DFT results

gaseous SnMe3(NEt2) (name: (diethylamido)trimethyltin) was studied in ωB97M-V//ωB97X-D3(BJ), where its contribution of nitrogen 2p atomic orbitals to the molecular orbital that loses an electron on vertical ionization equals 71 %, its contribution of carbon 2p atomic orbitals to the molecular orbital that loses an electron on vertical ionization equals 12 %, its contribution of hydrogen 1s atomic orbitals to the molecular orbital that loses an electron on vertical ionization equals 11 % and its r$_{rms}$ of the orbital vacated on vertical ionisation equals 1.7 Å.

Within ωB97M-V//ωB97X-D3(BJ), gaseous Nb(NH2)5 (name: pentaamidoniobium) is found to have a contribution of nitrogen 2p atomic orbitals to the molecular orbital that loses an electron on vertical ionization of 96 % and a r$_{rms}$ of the orbital vacated on vertical ionisation of 2.3 Å.

gaseous SiF2(NH2)2 (name: diaminodifluorosilane) was studied in ωB97M-V//ωB97X-D3(BJ), where its contribution of nitrogen 2p atomic orbitals to the molecular orbital that loses an electron on vertical ionization equals 94 % and its r$_{rms}$ of the orbital vacated on vertical ionisation equals 1.7 Å.

gaseous BCl2(NMe2) (name: dichloro(dimethylamino)borane) was studied in ωB97M-V//ωB97X-D3(BJ), where its contribution of nitrogen 2p atomic orbitals to the molecular orbital that loses an electron on vertical ionization equals 58 %, its contribution of chlorine 3p atomic orbitals to the molecular orbital that loses an electron on vertical ionization equals 16 %, its contribution of hydrogen 1s atomic orbitals to the molecular orbital that loses an electron on vertical ionization equals 15 %, its contribution of carbon 2p atomic orbitals to the molecular orbital that loses an electron on vertical ionization equals 5 %, its contribution of boron 2p atomic orbitals to the molecular orbital that loses an electron on vertical ionization equals 4 % and its r$_{rms}$ of the orbital vacated on vertical ionisation equals 1.8 Å.

gaseous Sn(NEtMe)3 (name: tris(ethylmethylamido)tin) was studied in ωB97M-V//ωB97X-D3(BJ), where its contribution of nitrogen 2p atomic orbitals to the molecular orbital that loses an electron on vertical ionization equals 43 %, its contribution of tin 5p atomic orbitals to the molecular orbital that loses an electron on vertical ionization equals 24 %, its contribution of tin 5s atomic orbitals to the molecular orbital that loses an electron on vertical ionization equals 18 %, its contribution of hydrogen 1s atomic orbitals to the molecular orbital that loses an electron on vertical ionization equals 8 %, its contribution of carbon 2p atomic orbitals to the molecular orbital that loses an electron on vertical ionization equals 5 % and its r$_{rms}$ of the orbital vacated on vertical ionisation equals 2.3 Å.

gaseous In(NHMe)3 (name: tris(methylamido)indium) was studied in ωB97M-V//ωB97X-D3(BJ), where its contribution of nitrogen 2p atomic orbitals to the molecular orbital that loses an electron on vertical ionization equals 85 %, its contribution of hydrogen 1s atomic orbitals to the molecular orbital that loses an electron on vertical ionization equals 10 % and its r$_{rms}$ of the orbital vacated on vertical ionisation equals 1.9 Å.

Within ωB97M-V//ωB97X-D3(BJ), gaseous BH(NH2)2 (name: diaminoborane) is found to have a contribution of nitrogen 2p atomic orbitals to the molecular orbital that loses an electron on vertical ionization of 100 % and a r$_{rms}$ of the orbital vacated on vertical ionisation of 1.6 Å.

gaseous AlMe2(NSi2H6) (name: (disilylamido)dimethylaluminium) was studied in ωB97M-V//ωB97X-D3(BJ), where its contribution of nitrogen 2p atomic orbitals to the molecular orbital that loses an electron on vertical ionization equals 65 %, its contribution of hydrogen 1s atomic orbitals to the molecular orbital that loses an electron on vertical ionization equals 27 % and its r$_{rms}$ of the orbital vacated on vertical ionisation equals 1.8 Å.

gaseous GaCl2(NHtBu) (name: (tert-butylamido)dichlorogallium) was studied in ωB97M-V//ωB97X-D3(BJ), where its contribution of nitrogen 2p atomic orbitals to the molecular orbital that loses an electron on vertical ionization equals 74 %, its contribution of carbon 2p atomic orbitals to the molecular orbital that loses an electron on vertical ionization equals 12 %, its contribution of gallium 4p atomic orbitals to the molecular orbital that loses an electron on vertical ionization equals 4 % and its r$_{rms}$ of the orbital vacated on vertical ionisation equals 1.6 Å.

gaseous HNiPr2 (name: diisopropylamine) was studied in ωB97M-V//ωB97X-D3(BJ), where its contribution of nitrogen 2p atomic orbitals to the molecular orbital that loses an electron on vertical ionization equals 70 %, its contribution of carbon 2p atomic orbitals to the molecular orbital that loses an electron on vertical ionization equals 12 %, its contribution of hydrogen 1s atomic orbitals to the molecular orbital that loses an electron on vertical ionization equals 11 %, its contribution of nitrogen 2s atomic orbitals to the molecular orbital that loses an electron on vertical ionization equals 4 % and its r$_{rms}$ of the orbital vacated on vertical ionisation equals 1.5 Å.

Within ωB97M-V//ωB97X-D3(BJ), gaseous GeH3(NHtBu) (name: (tert-butylamino)germane) is found to have a contribution of nitrogen 2p atomic orbitals to the molecular orbital that loses an electron on vertical ionization of 73 %, a contribution of carbon 2p atomic orbitals to the molecular orbital that loses an electron on vertical ionization of 11 %, a contribution of hydrogen 1s atomic orbitals to the molecular orbital that loses an electron on vertical ionization of 10 % and a r$_{rms}$ of the orbital vacated on vertical ionisation of 1.6 Å.

gaseous AlH2(NiPr2) (name: (diisopropylamido)dihydridoaluminium) was studied in ωB97M-V//ωB97X-D3(BJ), where its contribution of nitrogen 2p atomic orbitals to the molecular orbital that loses an electron on vertical ionization equals 70 %, its contribution of carbon 2p atomic orbitals to the molecular orbital that loses an electron on vertical ionization equals 15 %, its contribution of aluminum 3p atomic orbitals to the molecular orbital that loses an electron on vertical ionization equals 8 % and its r$_{rms}$ of the orbital vacated on vertical ionisation equals 1.6 Å.